{"formula": "monoclinic CuBiIO6", "sg": "C2/c", "xc": "r2SCAN meta-GGA", "energy above hull [meV/atom]": 6, "cohesive energy [eV/atom]": 3.41, "density [g/cm³]": 7.03, "formation energy with spin-orbit coupling [eV/atom]": -0.624}
{"formula": "triclinic TaAg2RbCl8", "sg": "P-1", "xc": "r²SCAN+rVV10", "electrons per atom (filled shells, Rb 4p)": 6.0, "band centre from the valence band top (filled shells, Rb 4p) [eV]": -10.06, "electrons per atom (filled shells, Ag 4d)": 9.9, "band centre from the valence band top (filled shells, Ag 4d) [eV]": -2.17, "electrons per atom (filled shells, Ta 5d)": 3.3, "electrons per atom (filled shells, Cl 3p)": 5.4}
{"formula": "monoclinic AuCa6N3", "sg": "P2_1/m", "xc": "r2SCAN meta-GGA", "states at the Fermi level [per eV per atom]": 0.32}
{"formula": "tetragonal Cu2TiZr3", "sg": "P4mm", "xc": "r2SCAN meta-GGA", "plasma frequency [eV]": 3.12, "rms Fermi velocity [×10⁵ m/s]": 3.54, "resistivity times mean free path [×10⁻¹⁶ Ω m²]": 19.3, "lowest plasma frequency [eV]": 2.51, "highest plasma frequency [eV]": 3.38, "resistivity times mean free path along best axis [×10⁻¹⁶ Ω m²]": 15.9}
{"formula": "monoclinic Sr2Ba3", "sg": "P2_1/m", "xc": "r2SCAN meta-GGA", "log moment slope with log volume": 0.02, "hydrostatic bulk modulus [GPa]": 9.0}
{"formula": "orthorhombic Au2CuBa3", "sg": "Pnma", "xc": "r2SCAN meta-GGA", "electrons per atom (filled shells, Ba 5p)": 6.0, "band centre from the Fermi level (filled shells, Ba 5p) [eV]": -14.38, "electrons per atom (filled shells, Cu 3d)": 9.9, "band centre from the Fermi level (filled shells, Cu 3d) [eV]": -2.77, "electrons per atom (filled shells, Au 5d)": 9.8, "band centre from the Fermi level (filled shells, Au 5d) [eV]": -4.71}
{"formula": "triclinic C16H22F4I2N2", "sg": "P-1", "xc": "r²SCAN+rVV10", "electrons per atom (filled shells, I 5p)": 4.8, "band centre from the valence band top (filled shells, I 5p) [eV]": -1.59, "electrons per atom (filled shells, F 2p)": 5.2, "band centre from the valence band top (filled shells, F 2p) [eV]": -6.27}
{"formula": "tetragonal Al3Co4Ta", "sg": "I4/mmm", "xc": "r2SCAN meta-GGA", "states at the Fermi level per eV per atom of its element (Ta 5d)": 0.30, "states at the Fermi level per eV per atom of its element (Co 3d)": 0.27, "states at the Fermi level per eV per atom of its element (Al 3p)": 0.12}